1. Ta2MnB2 (space group Immm): r2SCAN + spin-orbit coupling Mn orbital moment for magnetization along the c axis 0.026 μB
2. monoclinic lithium chromium chloride Li2CrCl4 (space group C2/m): r2SCAN + spin-orbit coupling orbital magnetic moment of chromium with spins along the b axis -0.008 μB
3. orthorhombic intermetallic TiNi5Pt6 (space group Cmmm): r2SCAN + spin-orbit coupling m_orb(Ti) for M ∥ a -0.013 μB, Ti orbital moment for magnetization along the c axis -0.018 μB
4. hexagonal zirconium manganese silicide ZrMn6Si6 (space group P6/mmm): r2SCAN + spin-orbit coupling Mn orbital moment for magnetization along the c axis 0.022 μB, m_orb(Mn) for M ∥ a 0.016 μB
5. tetragonal intermetallic CrNi12Ga3 (space group P4/mmm): r2SCAN + spin-orbit coupling Cr orbital moment for magnetization along the c axis 0.005 μB, m_orb(Cr) for M ∥ a 0.000 μB
6. 1T-VS2 (space group P-3m1): r2SCAN + spin-orbit coupling S orbital moment for magnetization along the c axis 0.002 μB, m_orb(S) for M ∥ a 0.002 μB
7. trigonal cesium nickel iridium oxide Cs2NiIrO6 (space group P-3m1): r2SCAN + spin-orbit coupling Ir orbital moment for magnetization along the c axis 0.039 μB, O orbital moment for magnetization along the c axis 0.017 μB, m_orb(Ir) for M ∥ a -0.024 μB, m_orb(O) for M ∥ a 0.010 μB
8. tetragonal intermetallic TiFeNi14 (space group P4/mmm): r2SCAN + spin-orbit coupling Ti orbital moment for magnetization along the c axis -0.010 μB, Fe orbital moment for magnetization along the c axis 0.053 μB, m_orb(Ti) for M ∥ a -0.010 μB, m_orb(Fe) for M ∥ a 0.052 μB
9. tetragonal intermetallic CrFe4Rh5 (space group P4/mmm): r2SCAN + spin-orbit coupling Cr orbital moment for magnetization along the c axis 0.000 μB, Cr orbital moment for magnetization along [110] 0.011 μB
10. rhombohedral intermetallic Ni2PtCu3 (space group R-3m): r2SCAN + spin-orbit coupling Pt orbital moment for magnetization along the c axis 0.028 μB
11. orthorhombic intermetallic Co2Pt7 (space group Fmmm): r2SCAN + spin-orbit coupling orbital magnetic moment of cobalt with spins along the b axis 0.029 μB, Co orbital moment for magnetization along the c axis 0.054 μB
12. tetragonal intermetallic Zr4FePd (space group P4/mcc): r2SCAN + spin-orbit coupling m_orb(Fe) for M ∥ a 0.042 μB
13. rhombohedral iron zirconium fluoride FeZr3F15 (space group R-3c): r2SCAN + spin-orbit coupling Fe orbital moment for magnetization along the c axis 0.011 μB, m_orb(Fe) for M ∥ a 0.011 μB
14. tetragonal intermetallic ZrVPd6 (space group P4/mmm): r2SCAN + spin-orbit coupling V orbital moment for magnetization along the c axis 0.000 μB, m_orb(Zr) for M ∥ a 0.005 μB, m_orb(V) for M ∥ a -0.018 μB
15. tetragonal chromium hafnium nitride CrHfN (space group P4/nmm): r2SCAN + spin-orbit coupling Cr orbital moment for magnetization along the c axis -0.019 μB, m_orb(Cr) for M ∥ a -0.008 μB, m_orb(Hf) for M ∥ a -0.014 μB
16. tetragonal intermetallic FeNi4Pt4 (space group I4/mmm): r2SCAN + spin-orbit coupling Fe orbital moment for magnetization along the c axis 0.068 μB, Ni orbital moment for magnetization along the c axis 0.033 μB, Pt orbital moment for magnetization along the c axis 0.083 μB, m_orb(Fe) for M ∥ a 0.058 μB, m_orb(Ni) for M ∥ a 0.018 μB, m_orb(Pt) for M ∥ a 0.093 μB
17. MoCrNiRh (space group Pmmm): r2SCAN + spin-orbit coupling orbital magnetic moment of molybdenum with spins along the b axis -0.003 μB, orbital magnetic moment of chromium with spins along the b axis 0.001 μB, m_orb(Mo) for M ∥ a -0.010 μB, m_orb(Cr) for M ∥ a -0.009 μB
18. trigonal thallium lead manganese chloride Tl3PbMn2Cl9 (space group P-3m1): r2SCAN + spin-orbit coupling Mn orbital moment for magnetization along the c axis 0.006 μB, m_orb(Mn) for M ∥ a 0.006 μB
19. orthorhombic intermetallic VMnGa5 (space group Cmmm): r2SCAN + spin-orbit coupling m_orb(Mn) for M ∥ a 0.021 μB, orbital magnetic moment of manganese with spins along the b axis 0.016 μB
20. trigonal Cr2AsTe6 (space group P-31m): r2SCAN + spin-orbit coupling Cr orbital moment for magnetization along the c axis 0.013 μB, Te orbital moment for magnetization along the c axis 0.034 μB, Cr orbital moment for magnetization along [1 −1 0] 0.003 μB, Te orbital moment for magnetization along [1 −1 0] 0.022 μB
21. LaFe2GeSi (space group I4mm): r2SCAN + spin-orbit coupling Fe orbital moment for magnetization along the c axis 0.074 μB, Si orbital moment for magnetization along the c axis -0.002 μB, m_orb(La) for M ∥ a -0.011 μB, m_orb(Fe) for M ∥ a 0.079 μB, m_orb(Si) for M ∥ a -0.002 μB
22. Ni3IrCu2 (space group Fddd): r2SCAN + spin-orbit coupling Ir orbital moment for magnetization along the c axis 0.126 μB, orbital magnetic moment of iridium with spins along the b axis 0.124 μB
23. TaFeIrZn (space group F-43m): r2SCAN + spin-orbit coupling Fe orbital moment for magnetization along the c axis 0.098 μB, Ir orbital moment for magnetization along the c axis 0.044 μB, m_orb(Ir) for M ∥ a 0.026 μB
24. Sr3Ag2Fe2O5Se2 (space group I4/mmm): r2SCAN + spin-orbit coupling Fe orbital moment for magnetization along the c axis 0.018 μB, Fe orbital moment for magnetization along [110] 0.018 μB